First-principles data

Compound, Space group, Method, Mean distance between the As site and its first-shell neighbors [Å]
AsS3F, Pc, HSE06+D3, 1.742
As5Ba4Sn2, P2/m, DFT (r2SCAN), 3.459